Within GGA-PBE, ThRu2B2 (Fddd) is found to have a volume of 15.0 Å³ per atom.
Ca2UO4 (Pbam) was studied in r²SCAN+U (remark: the magnetic order is undecided), where its largest atomic moment equals 1.63 μB, its magnetisation equals 0.23 T and its lead of parallel spins over the best other order equals 0.0 meV per magnetic atom.
Within r²SCAN+D4, ordered CN2Se0.5S0.5 (Pc) is found to have a density of 2.40 g/cm³ and an energy above competing phases of 457 meV/atom.
KRaBi (F-43m) was studied in HSE06, where its calculated least direct gap equals 1.43 eV.
Within HSE06, SrAlSiN3 (P21) is found to have a calculated least direct gap of 4.76 eV.
KPtTl (P63/mmc) was studied in GGA-PBE, where its formation energy equals -0.10 eV per atom.
Within r²SCAN+rVV10, NaRhS2 (P-3m1) is found to have a volume of 17.5 Å³ per atom.
In the lab, BiSCl (Pnma) shows a band gap of 1.89 eV (SbSI type). demicheleite-(Cl) (bismuth sulfochloride) was studied in HSE06, where its calculated band gap equals 2.52 eV.
LiBePO4 (lithium beryllium phosphate) (I-4) was studied in DD-r²SCANH, where its excess of the least direct gap over the band gap by DD-r2SCANH equals 0.50 eV.
KLa2CuTe6 (C2/c) was studied in r²SCAN+rVV10, where its volume equals 33.7 Å³ per atom.
Within GGA-PBE, Sr2CoN2 (I4/mmm) is found to have a formation energy of -0.49 eV per atom.
Within r²SCAN, ThMn2B6 (Immm) is found to have a density of 7.97 g/cm³, a cohesive energy of 6.06 eV/atom and a states at Fermi level of 0.20 per eV per atom.
half-Heusler MgCuSb was studied in the RPA on formation and cohesion (on PBEsol's orbitals), where its formation energy by the RPA equals -0.36 eV per atom and its cohesive energy by the RPA equals 2.79 eV per atom.
In the lab, Na3As (P63/mmc) shows a density of 2.36 g/cm³. Na3As (sodium arsenide) (P63/mmc) was studied in r²SCAN+rVV10, where its density equals 2.45 g/cm³, its energy above competing phases equals -240 meV/atom and its cohesive energy equals 2.16 eV/atom.
Cs2NaNiO4 (P21/m) was studied in r²SCAN+rVV10, where its volume equals 18.7 Å³ per atom.
RbTlBr2 (R-3m) was studied in r²SCAN+rVV10, where its bulk modulus equals 19 GPa.